DFT results

crystal  symmetry  functional  density of states N(E) averaged over approximately EF ± 0.4 eV [states/eV per atom]
YTaSi2  Pmc21  GGA-PBE  0.339